First-principles data

* tellurium disulfide (space group R-3m, No. 166), -3% equibiaxial strain in (0001): PET-OMAD-S+D3(BJ) (machine-learned potential) (remark: doubtful: it relaxed to a cell whose proportions differ from the given one's by over 8%; without LO-TO splitting) top zone-centre optical mode 325 1/cm